Simulation summary

rhombohedral barium indium oxide (Ba$_3$In$_4$O$_9$) (R32, rhombohedral), negative charge carriers (e⁻) by r²SCAN + spin-orbit coupling → absolute Seebeck coefficient S(T = 300 K) at doping level N = 1e+18 cm⁻³ -330 μV/K, absolute Seebeck coefficient S(T = 300 K) at doping level N = 1e+19 cm⁻³ -149 μV/K, absolute Seebeck coefficient S(T = 300 K) at doping level N = 1e+20 cm⁻³ -40 μV/K
tetragonal zirconium titanium arsenide (ZrTiAs) (I4/mmm, tetragonal) by DFT (r2SCAN) → unscreened plasma frequency 3.6 eV, square root of the mean-square Fermi velocity 0.45 ×10⁶ m/s, electron–phonon coupling-weighted log-average phonon energy ħω_log 23 meV, α²F(ω)/ω-weighted RMS phonon energy 27 meV, EPC constant λ × second moment of the phonon energy ⟨ω²⟩ 150 meV², phonon energy at which the cumulative electron-phonon coupling λ(ω) reaches half its total 25 meV
rhombohedral Hf$_2$PSe$_2$ (R-3m, rhombohedral) by DFT (r2SCAN) → temperature coefficient of resistivity at 300 K 0.35 % per K, electrical resistivity at 77 K 9.8 μΩ-cm, 8 nm wire resistivity at 300 K along the best of three axes 49 μΩ-cm, current-weighted electron mean free path at 300 K 4.8 nm, τ$_{Drude}$ (300 K) 6.6 fs, electronic thermal conductivity from the Wiedemann–Franz law at 300 K 14 W/mK
BiAlTeO6 (P312), at 300 K by DFT (r2SCAN) → cubic anharmonic force as a percentage of the harmonic force at classical thermal displacements 13, four-phonon scattering as a percentage of all scattering of heat-carrying phonons 7, Wigner coherence term as a percentage of total κ$_L$ 3
rhombohedral CaAl$_2$O(BO$_3$)$_2$ (R-3c, rhombohedral), evaluated at temperature T = 300 K by DFT (r2SCAN) → cubic anharmonic force as a percentage of the harmonic force at classical thermal displacements 13, four-phonon scattering as a percentage of all scattering of heat-carrying phonons 25, Wigner coherence term as a percentage of total κ$_L$ 13
hexagonal calcium rhodium arsenide (CaRh$_6$As$_4$) (P-6m2, hexagonal) by DFT (r2SCAN) → phonon cutoff energy 33 meV
Ni2CrTi3(PO4)6 (R3), at 300 K by r²SCAN+U → cutoff frequency for 50% of the phonon heat transport 60 cm⁻¹, cutoff frequency for 90% of the phonon heat transport 185 cm⁻¹
monoclinic MgSeO$_3$·2H$_2$O (P2$_1$/c, monoclinic) by DFT (r2SCAN) → static ε$_r$ 5.9
tetragonal ordered SrSe$_{0.8}$S$_{0.2}$ (I4/mmm, tetragonal), evaluated at temperature T = 600 K by r²SCAN+rVV10 → frequency below which phonons contribute 50% of κ$_L$ in 100 nm grains 76 cm⁻¹, frequency below which phonons contribute 90% of κ$_L$ in 100 nm grains 126 cm⁻¹
tetragonal zinc phosphide (ZnP$_4$) (P4$_1$2$_1$2, tetragonal) by DFT (r2SCAN) (remark: has imaginary modes) → electronic dielectric constant 13.1, optical index n 3.61, birefringence 0.054, optical reflectivity at photon energies below E$_g$ 0.321, electronic polarisability 17.5 Å³ per formula unit, ω$_{LO}$,max 478 cm⁻¹
MgNi2O4 (I41/amd) by r²SCAN+U (remark: may be too low, without LO-TO splitting) → phonon cut-off frequency ν$_{max}$ 700 cm⁻¹
tetragonal rhodium niobium oxide (RhNbO$_4$) (I4$_1$md, tetragonal), evaluated at temperature T = 600 K by DFT (r2SCAN) → lattice contribution to the thermal conductivity parallel to a 5.7 W/mK, lattice thermal conductivity along the b axis 5.7 W/mK, κ$_L$ along c 4.9 W/mK
orthorhombic Ge$_2$ON$_2$ (Imm2, orthorhombic), evaluated at temperature T = 300 K by DFT (r2SCAN) → median MFP of heat-carrying phonons 130 nm, median group speed of heat-conducting phonon modes 4.0 km/s, κ-weighted median phonon relaxation time 28 ps
orthorhombic SrCaZnAsP (Cmc2$_1$, orthorhombic), evaluated at temperature T = 300 K by DFT (r2SCAN) → median MFP of heat-carrying phonons 33 nm, median group speed of heat-conducting phonon modes 2.5 km/s, κ-weighted median phonon relaxation time 11 ps
trigonal calcium silver gallium fluoride (CaAgGaF$_6$) (P-31c, trigonal), free holes by r²SCAN + spin-orbit coupling (remark: The holes are so heavy that they may hop rather than move in bands, which the calculation assumes) → absolute Seebeck coefficient S(T = 900 K) at doping level N = 1e+18 cm⁻³ 867 μV/K, absolute Seebeck coefficient S(T = 900 K) at doping level N = 1e+19 cm⁻³ 668 μV/K, absolute Seebeck coefficient S(T = 900 K) at doping level N = 1e+20 cm⁻³ 470 μV/K, absolute Seebeck coefficient S(T = 900 K) at doping level N = 1e+21 cm⁻³ 270 μV/K
rhombohedral scandium chromium vanadium oxide (Sc$_2$CrVO$_6$) (R3, rhombohedral), evaluated at temperature T = 300 K by r²SCAN+U → cutoff frequency for 50% of the phonon heat transport 101 cm⁻¹, cutoff frequency for 90% of the phonon heat transport 254 cm⁻¹
triclinic KSn(SO$_4$)F (P-1, triclinic), negative charge carriers (e⁻) by HSE06 + spin-orbit coupling → absolute Seebeck coefficient S(T = 600 K) at doping level N = 1e+18 cm⁻³ -723 μV/K, absolute Seebeck coefficient S(T = 600 K) at doping level N = 1e+19 cm⁻³ -525 μV/K, absolute Seebeck coefficient S(T = 600 K) at doping level N = 1e+20 cm⁻³ -330 μV/K, absolute Seebeck coefficient S(T = 600 K) at doping level N = 1e+21 cm⁻³ -145 μV/K
AgAlSe2 (P-4m2), holes by HSE06 + spin-orbit coupling → peak relaxation-time-normalized power factor at 300 K 26 ×10¹⁰ W/(m K² s), peak relaxation-time-normalized power factor at 600 K 57 ×10¹⁰ W/(m K² s), peak relaxation-time-normalized power factor at 900 K 77 ×10¹⁰ W/(m K² s)
monoclinic Na$_2$Ho$_2$B$_2$TeO$_{10}$ (P2$_1$/c, monoclinic) by DFT (r2SCAN) → vib. free energy (50 K) 82 meV/atom, vib. free energy (100 K) 80 meV/atom, vib. free energy (200 K) 72 meV/atom, vib. free energy (298 K) 56 meV/atom, vib. free energy (600 K) -25 meV/atom, vib. free energy (1000 K) -186 meV/atom
trigonal BaY$_6$Si$_3$B$_6$O$_{24}$F$_2$ (P3m1, trigonal) by DFT (r2SCAN) (remark: without LO-TO splitting) → ω$_{max}$(Γ) 1119 cm⁻¹
monoclinic Ag$_2$CdSiSe$_2$S$_2$ (C2, monoclinic) by DFT (r2SCAN) → electronic dielectric constant 6.47, ionic dielectric constant 3.20, optical index n 2.54, birefringence 0.054, optical reflectivity at photon energies below E$_g$ 0.190, electronic polarisability 29.4 Å³ per formula unit
Sr3Mn2ZrO9 (P-3m1) by r²SCAN+U (remark: has imaginary modes; without LO-TO splitting) → ω$_{max}$(Γ) 840 cm⁻¹
monoclinic Pb$_2$CdO$_2$Cl$_2$ (C2/m, monoclinic) by r²SCAN+rVV10 → specific heat c$_v$ at 298 K 0.252 J/g·K
triclinic cobalt gold fluoride (CoAuF$_6$) (P-1, triclinic) by r²SCAN+U+rVV10 (remark: without LO-TO splitting) → ω$_{max}$(Γ) 680 cm⁻¹